| Compound | Space group | System | Method | Remark | Result |
|---|---|---|---|---|---|
| aqueous half-reaction [Cu(NH3)(H2O)5]³⁺ + e⁻ ⇌ [Cu(NH3)(H2O)4]²⁺ + H2O | - | - | ωB97M-V/C-PCM//B3LYP-D4 with no outer waters and a literature proton hydration energy | the same calculation in ωB97M-V/SMD missed its lab check | standard reduction potential E° versus the standard hydrogen electrode 4.02 V |
| 4H-carborundum | P63mc | Al–Al complex (Al_Si–Al_Si), 4H polytype, charge -1, spin 1/2, on the hexagonal site of Si and the hexagonal site of Si, about Cs symmetry, nucleus: C with 4 Si at 1.88 to 1.89 Å, 3.0 Å from the atom with the most spin, mean of 2 alike | HSE06 | - | A_iso(¹³C) 1.35 MHz; ¹³C anisotropic hyperfine parameter b (A∥ = a + 2b) 2.40 MHz; local spin population from Voronoi analysis 0.019 electrons; atomic s spin population ρ_s (PAW sphere) 0.001 electrons; p contribution to the site's PAW-sphere spin magnetisation 0.013 electrons |
| β-phase Ga2O3(010), clean and reconstructed | - | recoil ejection of O from the surface, 1.37 nm² slab at 0 K, O launched along the outward normal from 1.53 Å below the top atom, 3 bonds to substrate Ga | PBEsol on r2SCAN geometries | not checked against measurements | E_removal (neutral O to infinite separation, unrelaxed) 7.25 eV |
| a-InGaZnO (In:Ga:Zn = 1:2:1) | - | Ga atom (bonded to 5 O; 3.22 Å from the defect) at an O vacancy with one H 3.5 Å away (charge -1; as H on metal; the missing O was bonded to 1 In and 2 Ga; the metals nearest to the vacant site are In at 1.5 Å, Ga at 1.7 Å, In at 2.6 Å, Ga at 2.9 Å and Ga at 3.2 Å) | r2SCAN | not checked against measurements; a learned potential made the glass; metals trap two of the electrons, and in HSE06 such forms are almost never as stable as charge +1; without the cell's charged background, about 0.2 eV higher per unit of positive charge; with the core hole its sign may differ | initial-state Ga 1s core-level shift (CLS) from the mean Ga binding energy in the defect-free film -0.60 eV; Ga 1s binding energy shift without final-state effects, relative to the same atom in the absence of the defect -0.10 eV |
| isolated In atom adsorbed at the B-type ledge of Au(111) (triangular microfacet geometry) | - | - | r2SCAN+rVV10 | - | step-foot site energy referenced to the terrace -0.469 eV |
| Mg | P63/mmc | (01-12) surface, 16.9 Å slab, with a stepped cut in a cell of 3.17 × 15.06 Å, for the Mg atom 1.77 Å below the outermost atom | r2SCAN | - | nearest-neighbour Mg-Mg distance 3.095 Å |
| N on O's site near the interface of amorphous HfO2 on amorphous InGa3Zn2O8 | - | 2.3 Å into the amorphous InGa3Zn2O8 from interface 1, at a site bonded to 2 Ga + 1 In | HSE06 | one site in one model; its depth differs with its charge | integrated spin density in charge state +4 1 μ_B; shortest bond distance from the N atom, to a neighbouring O, charge state +4 1.293 Å; net atomic charge on the N atom from IAO population analysis, charge state +4 0.15 e; highest Hirshfeld atomic spin density, on N, q = +4 0.52 μ_B |
| adsorbate-free Ir(111) | - | C atom (in CO; bonded to O, and to Ir of the surface; one of 2 alike) of reacted dicobalt hexacarbonyl tert-butylacetylene (split into C10H9Co2O4 (on Ir), 2 × CO (on Ir) and H (on Ir)), coverage = 0.63/nm2 | r2SCAN ΔSCF on r2SCAN+rVV10 geometries | its lab check passed, but had no case like this; other products may be lower | C 1s BE (vs. E_F, one-point calibration to experiment) 286.27 eV |
| gas-phase dissociative electron attachment e⁻ + Ge(Me-amd)2 → Ge(Me-amd)⁻ (rearranged) + Me-amd | - | Me-amd: N,N'-dimethylacetamidinato | ωB97M-V//ωB97X-D3(BJ) | not checked against measurements | thermochemical threshold E_th(0 K) 3.10 eV |
| fluorine-terminated m-HfO2(-111) with a F surface density of 18.3 nm⁻² | - | reaction Hf* + 4 F* + Hacac(g) → Hf vacancy + HfF3(acac)(g) + HF(g) at a top Hf atom (originally bonded to 6 F; already out on the surface, 6.3 Å from its lattice site), on a reconstructed surface, cell area 1.31 nm² | RPBE//r2SCAN+rVV10 | r2SCAN+rVV10 missed its lab check on which materials etch; the surface has many rebuilt forms, and lower ones may exist; the surface is metastable, as it has a lower form | overall reaction energy per atom removed 0.95 eV |
| amorphous Si40O40N18C10H14 cell representing SiOCN with 11 at.% H | - | reaction Si-O + HBr → Si-Br + H-O of one molecule with one Si-O bond, bond with min. E_TS among those tested | r2SCAN+rVV10 | barely checked against measurements; the glass is a bond-switching model; probably about 0.2 eV too low, to judge by coupled cluster on molecules | transition-state energy above the molecule's lowest state beside the bond 0.89 eV |
| the reaction Ru(dmpd)2* → Ru(CH3C(CH)CHC(CH2)CH3)(dmpd)* + H* on Ru(0001) precovered with 7.5 O per nm² | - | 1.59 nm² cell, dmpd: 2,4-dimethylpentadienyl | harmonic transition-state theory on r2SCAN+rVV10//rev-vdW-DF2 | the same calculation in rev-vdW-DF2 missed its lab check on clean surfaces' barriers; may be too fast, as any rise to the separated fragments isn't counted | base-10 logarithm of the forward reaction rate constant in s⁻¹ at 200 °C 12.9; base-10 logarithm of the forward reaction rate constant in s⁻¹ at 300 °C 13.0; base-10 logarithm of the forward reaction rate constant in s⁻¹ at 400 °C 13.1 |
| dissociation of adsorbed SiH2CH3 into adsorbed SiHCH3 and H on Pt(111) | - | - | harmonic transition-state theory on rev-vdW-DF2 | this method missed its lab check on barriers; no saddle was found on the path; a reactant or product has no intact minimum; further bonds break past the saddle | base-10 logarithm of the forward reaction rate constant in s⁻¹ at 200 °C 13.0; base-10 logarithm of the forward reaction rate constant in s⁻¹ at 300 °C 13.1; base-10 logarithm of the forward reaction rate constant in s⁻¹ at 400 °C 13.1 |
| a-HfO2/a-In2O3 stack | - | In atom (bonded to 5 O at 2.03 to 2.24 Å; 2.9 Å from the defect's centre; 2.5 Å into the amorphous In2O3 from the interface) at an O vacancy with added NH (charge +5; spin moment 1 μB; 1.3 Å into the amorphous In2O3 from the interface) in a stack | r2SCAN ΔSCF on HSE06 geometries | atoms' shifts narrowly missed their lab check; one small model of the interface; the mean of any spin-split line; includes a wider rearrangement of the stack; atoms move off their sites; the passivant doesn't stay bonded at the defect | In 3d core-level shift (CLS) referenced to the same atom in the defect-free cell 1.05 eV |
| short-circuited capacitor of tetragonal P4mm PbZr0.5Ti0.5O3(001) with Co-terminated CoAl(001) electrodes | - | 16 cation planes thick, ending in (Zr,Ti)O2 below and PbO above, ordered alloy, CsCl-type CoAl strained to fit the film, abrupt single-domain model, polarized toward the top interface | RPBE on r2SCAN+rVV10 geometries | not checked against measurements; sensitive to spin; a band edge may be pinned at the Fermi level | electric field across the film thickness (negative when opposing the polarisation) -2.8 MV/cm |
| hafnium disilicide | Cmcm | free-standing 0.73 nm thick (001) film, number of atomic layers: 4, T: 300 K, transport axis: [1-10] | PBEsol on rescaled r2SCAN geometries | not checked against measurements | ballistic Landauer conductance per width 4.81 G₀/nm; ballistic conductance normalised to cross-sectional area 0.515 ×10¹⁵ S/m²; (G_bal/A)/(G_bal/A)_bulk 1.99; electrical conductivity normalized to the bulk value for the same constant relaxation time 2.46 |
| CH2CHCHCH on the Al-terminated (10-11) surface of Ni2Al3 | - | - | r2SCAN+rVV10//rev-vdW-DF2 | the same calculation in rev-vdW-DF2 missed its lab check | ΔE_form (ref. CH4(g) and H2(g)) 3.52 eV |
| bare W(110) | - | reaction Cu(acac)2 → Cu(acac)* + acac* (dissociative adsorption), 1.13 nm² cell | rev-vdW-DF2//r2SCAN+rVV10 | r2SCAN+rVV10 missed its lab check on barriers; a higher saddle may lie on the way; a lower path may exist; crowded by its periodic images; the saddle covers only a later part of the step | E_a from the adsorbed state 0.38 eV; apparent barrier referenced to separated reactants -5.06 eV; max(E_j − E_i) over all states i and later states j of the reaction path 0.38 eV |
| intermediate in the gas-phase formation of RhH(SiCl3)Cl(CO) from RhCl(CO) and SiHCl3 via oxidative addition | - | S = 1, with both the original and the newly formed bonds | ωB97X-D3(BJ) | - | d(Si–H) for the bond broken by the reaction 1.56 Å; Mayer bond order of the Si–H bond broken in the reaction 0.67; rhodium–silicon distance for the bond that the reaction forms 2.47 Å; Rh-Si MBO (bond formed on reaction) 0.47; rhodium–hydrogen distance for the bond that the reaction forms 1.80 Å; Rh-H MBO (bond formed on reaction) 0.31 |
| bare tetragonal SrTiO3(001), TiO2-ended | - | ordered monolayer of the sulfonic acid C18H38O3S (R-SO3H → RSO3* + H*, R = octadecyl, H* on a surface anion), 1-molecule cell, 3.3 molecules/nm² | rev-vdW-DF2 | this kind of calculation missed its lab check; such changes were mostly too negative | work function shift ΔΦ on coating (vacuum-level step, excluding band bending) -1.17 eV |
| a-InGaZnO (In:Ga:Zn = 2:1:2) | - | In atom (with a share of the trapped electrons; neighbours O at 2.14, 2.15 and 2.35 Å; nearest metal Zn at 2.71 Å; 3.26 Å from the defect) at interstitial H (charge -1; as a hydroxyl; nearest metals Ga at 2.3 Å, Zn at 2.4 Å, In at 2.9 Å, Zn at 3.1 Å and In at 3.3 Å) | HSE06 on r2SCAN geometries | such values missed their lab check, which had only other elements; a learned potential made the glass; the structure isn't a minimum in HSE06; metals trap two of the electrons, and in HSE06 such forms are almost never as stable as charge +1; includes a lasting rearrangement of the glass | ¹¹⁵In quadrupolar coupling constant C_Q -452 MHz; electric field gradient asymmetry parameter 0.29 |
| amorphous InGaZnO4 surface with 6.9 OH groups per nm² | - | band of the antisymmetric W-F stretch of F bonded to W (mixed with the W-O stretch of OH bonded to Ga and W; the lower in wavenumber of 2 such; one mode per cell) at the reacting site before the step O-WF5* + H2O → O-WF4(OH)* + HF (earlier: WF6 binds at O-H and loses F as HF), 1.2 nm² per periodic cell | rev-vdW-DF2 | not checked against measurements; one small patch, and a learned potential made the glass; less sure, as it couples to atoms that were held | infrared band strength per cell for out-of-plane polarisation 4.7 km/mol |
| MoC | P-6m2 | Ir migration by the vacancy mechanism, on C's site, paired with a vacancy of C | optB86b-vdW on r2SCAN geometries | not checked against measurements; an upper bound; activation energies built on it missed their lab check | migration barrier within the (001) plane 3.16 eV; upper bound on the 3D migration barrier 4.46 eV; highest transition-state energy among the impurity hops, referenced to the ground-state impurity–vacancy complex 1.48 eV |
| Sn replacing W at the (112)[1-10] STGB in C11b WSi2 | - | solute concentration at the boundary of 1 atom/0.82 nm² | r2SCAN | not checked against measurements | Rice-Wang ΔW_sep per solute, no solute migration to a better surface site after cleavage (< 0 embrittling) -3.15 eV; ΔW_sep (solute at its as-cleaved surface site) -0.62 J/m^2; surface binding energy of the solute with respect to a substitutional site in bulk WSi2, solute left in place on cleavage, negative for binding -5.71 eV |
| Ru2Al3 | I4/mmm | vacancy-mediated In diffusion, substituting for Ru, as a complex with a vacant Ru site | RPBE on r2SCAN geometries | the same calculation in r2SCAN missed its lab check; an upper bound | diffusion activation energy at constant vacancy concentration 2.75 eV |
| monoclinic HfO2 | P21/c | Sc on Hf's site next to Si on Hf's site, charge -2, spin 1/2, about C1 symmetry, nucleus: O with 1 Si at 1.68 Å, 1 Hf at 2.09 Å and 1 Sc at 2.15 Å, 1.68 Å from the atom with the most spin | HSE06 | - | smallest-magnitude principal value of the ¹⁷O hyperfine tensor -24.3 MHz; ¹⁷O principal hyperfine coupling constant (middle by magnitude) -24.9 MHz; ¹⁷O principal hyperfine coupling constant (largest in magnitude) -50.4 MHz; A_iso^core(¹⁷O) 6.25 MHz |
| polar Pca2₁ phase of Hf0.5Zr0.5O2 with 6.25 cat.% Ba and 12.5 cat.% Nb | - | zero pressure, single Hf13Zr13Nb4Ba2O64 SQS realization, uniform (no nucleation or domain walls) switching through the tetragonal phase | HSE06 on r2SCAN+rVV10 geometries | not checked against measurements | barrier height for polarization switching 29.7 meV per formula unit |
| first transition state in the aqueous cleavage of the Si-O bond of Si(OH)3-OB(OH)2 (a cluster model of borosilicate glass) by water (helped by NH3) | - | 3 further explicit waters, etchant at 1 mol/L, associative path; at this point: Si-O forms and H transfer | ωB97M-V/SMD//B3LYP-D4 | - | Wiberg bond index of the Si–O bond to the leaving group 0.60; IAO charge on the central Si atom 1.91 e; IAO charge q(O) of the leaving atom -0.89 e; Si-O Wiberg bond order (forming bond) 0.23 |
| OsAl | Pm-3m | free-standing 0.64 nm thick (110) film, number of atomic layers: 3, T: 300 K, transport axis: [1-10] | PBEsol on rescaled r2SCAN geometries | not checked against measurements | ballistic Landauer conductance per width 8.74 G₀/nm; ballistic conductance normalised to cross-sectional area 1.07 ×10¹⁵ S/m²; (G_bal/A)/(G_bal/A)_bulk 0.778; electrical conductivity normalized to the bulk value for the same constant relaxation time 0.546 |
| Hf(NH2)(HF)F3* dissociation into Hf(NH2)F3* and HF* on the Hf/N-terminated HfN(100) surface | - | - | harmonic transition-state theory on rev-vdW-DF2 | this method missed its lab check on barriers; freeing the products takes more than this barrier; a reactant or product has no intact minimum | base-10 logarithm of the forward reaction rate constant in s⁻¹ at 200 °C 10.0; base-10 logarithm of the forward reaction rate constant in s⁻¹ at 300 °C 10.5; base-10 logarithm of the forward reaction rate constant in s⁻¹ at 400 °C 10.8 |
| bare InP(110) | - | N atom (in C6H18N3Ti; bonded to 2 C and Ti, and to In of the surface) of the adsorbed product of the step Ti(NMe2)4 → Ti(NMe2)3* + NMe2*, coverage 0.68 per nm² | r2SCAN+rVV10 | the product may have lower forms | N–C bond length 1.48 Å; N–Ti bond length 2.09 Å; adsorbate–surface N–In bond length 2.42 Å; vertical distance above the highest heavy atom of the adsorbate-free surface 1.7 Å |
| reaction MoH2Cp2* → MoH2(cyclo[CCHCHCHCH])(Cp)* + H* on Mo(321) precovered with 1.8 (Cp) per nm² | - | slab cell with a surface area of 1.67 nm² | harmonic transition-state theory on r2SCAN+rVV10//rev-vdW-DF2 | the same calculation in rev-vdW-DF2 missed its lab check on clean surfaces' barriers; any barrier to entering the layer is left out; may be too fast, as any rise to the separated fragments isn't counted | log10 γ (reaction probability per gas-phase collision with the surface, no blocking by the layer, 300 °C) 0.0 |